Within r²SCAN, Mn4ZnC2P (P-6m2) is found to have a Zn magnetic moment of 0.08 μ_B, a C magnetic moment of 0.07 μ_B and a P magnetic moment of -0.07 μ_B.

CsAg<sub>2</sub>MoBr<sub>8</sub> (P-1) was studied in r2SCAN+U+rVV10 shifted to the HSE06 gap, where its n(0) equals 3.11, its optical permittivity ε<sub>opt</sub> equals 9.67, its refractive index at 589 nm equals 2.06, its Δn (long-wavelength limit) equals 1.936, its Δn(589 nm) equals 0.467 and its photon energy at which the direct absorption coefficient reaches 1 μm⁻¹ equals 0.48 eV.